Computed values

* hydroxyl-terminated α-Al2O3(0001), 15.3 bridging OH per nm², reaction O-H* + Si2H6 → O-SiH3* + SiH4 (first ligand exchange), 1.37 nm² surface cell: RPBE//r2SCAN+rVV10 (remark: r2SCAN+rVV10 missed its lab check on barriers; a lower path may exist) activation barrier (from the adsorbed state) 1.92 eV, transition-state energy (relative to the separated reactants) 2.16 eV, reverse barrier (from the adsorbed products) 0.91 eV, overall barrier (largest rise from any state to a later one, desorption included) 2.16 eV
* aminated monoclinic HfO2(001), with 3.8 bridging NH2 and 3.8 bridging OH per nm², etch step *Hf + *OH + HBr(g) → *Hf-Br + H2O(g) (HBr turning OH into H2O), 1.06 nm² cell: RPBE//r2SCAN+rVV10 (remark: not checked against measurements; a lower path may exist; the surface is metastable, as it has a lower form) activation barrier (from the adsorbed state) 0.28 eV, transition-state energy (relative to the separated reactants) 0.35 eV
* low-cristobalite SiO2(101) with 4.9 single silanol groups per square nanometre, reaction O-Si(SiCl3)Cl2* + NH3 → O-Si(SiCl3)Cl(NH2)* + HCl (co-reactant's ligand exchange; following O-H* + Si2Cl6 → O-Si(SiCl3)Cl2* + HCl; the grafted Si is bonded to one O of the surface; SiCl3 = trichlorosilyl), 1.63 nm² surface cell: HSE06-D3(BJ)//r2SCAN+rVV10 (remark: r2SCAN+rVV10 missed its lab check on barriers; the saddle covers only part of the step) activation barrier (from the adsorbed state) 0.69 eV, transition-state energy (relative to the separated reactants) -0.22 eV, reverse barrier (from an intermediate) 0.57 eV, overall barrier (largest rise from any state to a later one, desorption included) 1.08 eV
* AlN (0001) growth surface, 2×2, with N adatoms and H surface coverage, reaction SiH4(g) + H* → SiH3* + H2(g) (exchange with a surface group; the molecule's H atom bonds to the surface group's H atom, and the rest of the molecule stays on the surface) at a surface N adatom, 1.00 nm² surface cell: HSE06-D3(BJ)//r2SCAN+rVV10 (remark: not checked against measurements) activation barrier (from the adsorbed state) 2.66 eV, transition-state energy (relative to the separated reactants) 2.31 eV, overall barrier (largest rise from any state to a later one, desorption included) 2.69 eV
* clean Ru(0001), reaction TiCl4 → TiCl4* (between the inhibitors) at a full inhibitor layer of bis(dimethylamino)dimethylsilane (bound by SiMe2(NMe2)2 → SiC6H17N2* + ½ H2; 1.9 per nm²), 1.57 nm² supercell: r2SCAN+rVV10 (remark: not checked against measurements; the adsorbed precursor is ionized, so this holds only at about one per cell; the inhibitors move aside, over an unknown barrier; the top may be a constrained point on the way into the layer) activation barrier (from the adsorbed state) 0.03 eV
* H-covered Si(001)-2×1, reaction Ge2H6(g) + H* → GeH3* + GeH4(g) (exchange with a surface group; the molecule's Ge atom gives one of its own H atoms to the leaving group, and takes the surface's) at a surface Ge atom next to Ge, 2.36 nm² surface cell: rev-vdW-DF2//r2SCAN+rVV10 (remark: not checked against measurements) activation barrier (from the adsorbed state) 1.44 eV, transition-state energy (relative to the separated reactants) 1.10 eV, reverse barrier (from the adsorbed products) 1.59 eV, overall barrier (largest rise from any state to a later one, desorption included) 1.44 eV
* clean W(110), reaction Hf(OtBu)4 → Hf(OtBu)3* + OtBu* (Hf(OtBu)4 = tetrakis(tert-butoxo)hafnium), 1.48 nm² supercell: optB88-vdW//r2SCAN+rVV10 (remark: r2SCAN+rVV10 missed its lab check on barriers; crowded by its periodic images) activation barrier (from the adsorbed state) 0.46 eV, transition-state energy (relative to the separated reactants) -2.42 eV
* (100) germanium with a 2×1 dimer reconstruction and every dimer atom singly H-terminated, etch step (*Ge)GeF3 + HF(g) → *GeH + GeF4(g) (HF breaking the last Ge-Ge back bond; once the site has reacted with 2 HF), 1.28 nm² surface cell: r2SCAN+rVV10 (remark: this method missed its lab check on barriers; a lower path may exist) activation barrier (from the adsorbed state) 2.02 eV, transition-state energy (relative to the separated reactants) 1.58 eV
* a-HfSiO4, reaction Si-O + H2O → Si-OH + H-O of one molecule with one Si-O bond, at one 1.59 Å bond chosen for a low-energy saddle point, where the Si under attack has 4 O neighbours and the leaving O has 1 Si and 1 Hf, its other bond lying at 117° to this one: r2SCAN on r2SCAN+rVV10 geometries (remark: barely checked against measurements; a learned potential made the glass; other bonds change too; probably about 0.2 eV too low, to judge by coupled cluster on molecules; the search is unsure in glasses with a metal; includes the molecule's move from another atom, where it may react more easily; the attacked bond doesn't fully break) activation barrier (from the molecule's lowest state beside the bond) 1.36 eV
* H-saturated Si(100)-(2×1) dimer surface, one H per dimer atom, reaction Si-H* + HfCl4 → Si-Cl* + HfHCl3 (ligand's swap with surface hydrogen), 1.18 nm² surface cell: HSE06-D3(BJ)//r2SCAN+rVV10 (remark: not checked against measurements) activation barrier (from the adsorbed state) 1.11 eV, transition-state energy (relative to the separated reactants) 0.46 eV, reverse barrier (from the adsorbed products) 0.23 eV, overall barrier (largest rise from any state to a later one, desorption included) 1.75 eV
* amorphous Si2N2O slab bearing NH2 (1.7 nm⁻²), OH (3.4 nm⁻²) and NH (3.4 nm⁻²), reaction N-H* + Ge2H6 → N-GeH3* + GeH4, 1.18 nm² supercell: ωB97M-V//r2SCAN+rVV10 (remark: r2SCAN+rVV10 missed its lab check on barriers; a higher saddle may lie on the way; an approximate top, which may be no true saddle; its edge-sharing tetrahedra may be unusually reactive; one patch of a glass that a learned potential made; the slab has a lower form) activation barrier (from the adsorbed state) 1.77 eV, transition-state energy (relative to the separated reactants) 1.21 eV
* hydroxylated (-111) surface of monoclinic ZrO2, with 4.5 bridging OH groups per nm², reaction RuCp2 → Ru(C5H5)* + C5H5* (RuCp2 = bis(cyclopentadienyl)ruthenium), 1.33 nm² supercell: optB88-vdW//r2SCAN+rVV10 (remark: r2SCAN+rVV10 missed its lab check on barriers; the saddle may be that of another motion) activation barrier (from the adsorbed state) 2.10 eV, transition-state energy (relative to the separated reactants) 1.19 eV